Calculated properties

At the r2SCAN meta-GGA level, the (101) surface plane of DyRh2Ge2 (I4/mmm) (Dy termination above Rh) shows a work function of 2.85 eV.

At the r2SCAN meta-GGA level, the (110) surface plane of Fe5Ir (Cmmm) (Fe termination above Fe and Ir) shows a work function of 4.01 eV.

According to r2SCAN meta-GGA, the (110) surface plane of Bi2Ru2O7 (Fd-3m) (2 O termination above BiRu) has a work function of 4.38 eV.

At the r2SCAN meta-GGA level, the (100) surface plane of BaIrIn4 (Pmma) (a half layer of In termination above In and BaIrIn) shows a work function of 3.93 eV.